Computed values

Compound; Space group; Case; measured; Method; Remark; Result
ZnCdTi3O8; R3m, No. 160; -; -; MACE-MPA-0 (machine-learned potential); -; "max. Γ phonon freq. (computed cell) 701.9 cm^-1; enthalpy of mixing ΔH_mix from the R-3m end members Zn2Ti3O8 and Cd2Ti3O8 16.89 meV atom⁻¹"
ZnSnO3; Ibam; -; ZnSnO3 (phase not stated): band gap 3.5 eV (1e+20 carriers per cm³); DFT-PBEsol; -; computed energy gap 1.37 eV
Hg6Si2O7; -; Zn substituting for Hg (site 2 of 2) in a sheet, 8.33% Zn; -; PBE+D3(BJ); -; conduction band minimum below the vacuum level 3.67 eV
Sb2SeTe2; R3m, No. 160; 2D sheet, 2-layer-thick film; -; DFT (LDA); doubtful; conduction band minimum below the vacuum level 4.42 eV
ε-indium monoselenide; -; 2D sheet, 2-layer-thick film; -; vdW-DF2; -; direction-averaged hole mass mh (harmonic mean) 2.197 m_0
hexagonal hafnium diboride; -; neutral missing Hf atom (v_Hf), 24-atom supercell at +1.6% equibiaxial strain parallel to (0001), Hf-rich growth conditions; -; DFT-PBE; doubtful: it includes the strain energy of another functional's geometry; ΔEf 5.32 eV
HgInAlO4; R3m, No. 160; (11-20) surface plane, d_slab = 5.0 Å; -; DFT-PBE; -; "mean nearest-neighbour distance 1.877 Å; film thickness t from the outermost nuclear positions 6.049 Å; shortest interatomic distance d_min 1.713 Å"
In3P2As; P3m1, No. 156; neutral missing As atom (v_As), 24-atom supercell; -; mBJ; doubtful: the moment doesn't fit the electron count, so bands are partly filled on this k-mesh; "net magnetic moment of the simulation cell (spin only) 0.775 μ_B; largest on-site spin moment 0.099 μ_B"
alpha-tantalum hemicarbide; -; (11-20) surface plane, d_slab = 7.7 Å; -; DFT-PBEsol; -; DOS within ~0.2 eV of EF 0.630 states/eV per atom
Sr6SnPbO2; Fm-3m, No. 225; -; -; MS2; -; E_form -1.56 eV/atom
AuCuSb2; -; thin film exposing the (10-10) face, ~11 Å thick; -; DFT (LDA); -; workfunction 4.60 eV
TiWSi4; F222, No. 22; -; -; DFT-PBE; -; atomic volume 13.9 Å^3/atom
InGaN2; I-42d, No. 122; (110) surface plane, d_slab = 3.4 Å; -; HSE06@PBE; -; ionization energy 6.35 eV
pyrite-type platinum diphosphide; -; -; -; DFT-r2SCAN; -; computed energy gap 1.27 eV
AlB2-type yttrium diboride; -; neutral O in an interstitial position (O_i), yttrium-rich, 24 atoms/cell; -; r²SCAN+rVV10; doubtful: it includes the strain energy of another functional's geometry; ΔEf -2.45 eV
SiC3; R3m; (11-20) surface, 7.1 Å film; -; DFT-r2SCAN; doubtful: it includes the strain energy of another functional's geometry; γ_surf 2.39 J m⁻²
Na2In3Sn3; Pmmm; -; -; PBE+D3(BJ); -; DOS within ~0.4 eV of EF 0.472 states/eV per atom
NaCl-type strontium telluride; -; (110) surface plane, d_slab = 18.7 Å; -; DFT-PBEsol; -; ionization energy 4.17 eV
Sr2CaF6; P-3m1, No. 164; (11-20) surface plane, d_slab = 5.9 Å; -; DFT (LDA); -; ionization energy 6.64 eV
tin(IV) selenide (SnSe2); I-42d, No. 122; (110) surface plane, d_slab = 22.3 Å; -; PBE+D3(BJ); doubtful: it includes the strain energy of another functional's geometry; γ_surf 0.57 J m⁻²
niobium arsenide (NbAs); I41md, No. 109; (100) surface plane, d_slab = 5.2 Å; -; DFT-PBEsol; -; γ_surf 2.59 J m⁻²
TiTaC2; R-3m, No. 166; F-on-C substitution (F_C), on 1 of 14 sublattice sites; -; DFT-PBEsol; -; DOS within ~0.4 eV of EF 0.296 states/eV per atom
Fe5Ni3B4; Pm, No. 6; -; -; DFT-PBE; -; "density ρ 7.691 g/cm³; mean nearest-neighbour distance 2.132 Å; unit-cell parameter a 5.035 Å; unit cell dimension b 4.234 Å; unit-cell edge length c 5.049 Å; β (conventional cell) 90.20 degrees"
Y2ScInN4; R-3m, No. 166; -; -; DFT-PBE; -; "unit-cell parameter a 3.389 Å; unit-cell edge length c 32.54 Å"
Hf4Zr4C3N5; P1, No. 1; neutral missing C atom (v_C) (next to 3 Hf and 3 Zr), supercell size: 32 atoms, reference: pure elements; -; DFT-PBE; doubtful: it includes the strain energy of another functional's geometry; ΔEf 1.64 eV
Cr2MoS6; C2/m, No. 12; 2D sheet, 1 monolayer; -; rev-vdW-DF2; -; magnetic moment 0.12 Bohr magnetons per atom
SnPtS4; P2/m, No. 10; 2D sheet, 2-layer-thick film; -; PBE+D3(BJ); -; conduction band minimum below the vacuum level 4.88 eV
Hg5Se4Te; I-4m2, No. 119; (100) surface plane, d_slab = 8.8 Å; -; SevenNet-0 (machine-learned potential); -; γ_surf 0.06 J m⁻²
CdMg3O4; Pm, No. 6; -; -; DFT-PBEsol; -; bulk elastic modulus 116 GPa
In; R-3m; (0001) surface, 9.8 Å film; In (I4/mmm): mean surface energy 0.6 J/m²; PET-MAD-S 1.6 (machine-learned potential); -; γ_surf 0.32 J m⁻²
W2MoSi6; C2/m, No. 12; (100) surface plane, d_slab = 15.6 Å; -; WC; doubtful: it includes the strain energy of another functional's geometry; γ_surf 2.71 J m⁻²
3C-aluminum nitride; -; neutral missing Al atom (v_Al), 32-atom supercell; -; DFT-PBEsol; -; "mean outward displacement of first-shell atoms from the defect site 0.205 Å; largest host-atom relaxation distance 0.205 Å"